When the (0 1 0) surface of orthorhombic beryllium zinc sulfide (BeZn₂S₃) (Imm2, orthorhombic) (t_film = 21.9 Å) is calculated with r2SCAN, the surface formation energy is 0.60 J/m². We ran N12 on Bi(W) in triclinic WCuO₄ (1 of 4 replaced) (remark: not the ground state; doubtful: the moment doesn't fit the electron count, so bands are partly filled on this k-mesh) and found that its net spin magnetic moment per cell is 1.726 μB and its maximum site-projected spin moment is 0.601 μB. When a two-dimensional (2D) nanosheet of tetragonal YbOBr (P4/nmm, tetragonal) (1-layer) is calculated with vdW-DF2 (remark: 4f levels left out), the calculated band gap E_g is 4.21 eV. We ran r2SCAN on BaPbCl4 (P4/mmm) and found that its volume is 30.7 Å^3/atom. We ran PET-OMat-S (machine-learned potential) on FeCo3Ni4 (R3m) and found that its K_0 is 179 GPa. We ran PET-MAD-S 1.6 (machine-learned potential) on In(Al) (6-fold site) in trigonal intermetallic Pt₂Al₃ (P-3m1, trigonal) (1 of 27 replaced) and found that its energy of substitution is 1.29 eV. When Mg2La (P63/mmc) is calculated with HSE06, the D(E) averaged from about 0.4 eV below to about 0.4 eV above E_F is 0.828 states/eV per atom. We ran r2SCAN on the (11-20) surface of CoCu2Al (R3m) (5.2 Å film) and found that its D(E) averaged from about 0.2 eV below to about 0.2 eV above E_F is 0.520 states/eV per atom, its spin polarisation near the Fermi level is -23.02 % and its maximum site-projected spin moment is 1.796 μB.